Compound; System; Functional; Interatomic distance r(Si-Si) for the bond to the departing group [Å]; Absolute value of the imaginary frequency [cm^-1]
fourth transition state in the aqueous cleavage of the Si-Si bond of Si(OH)3-SiH2OH (a cluster model of silicon) by water; "3 further explicit waters, in pure water, associative path; at this point: 3 H transfers"; B3LYP-D4/C-PCM; 3.860; 882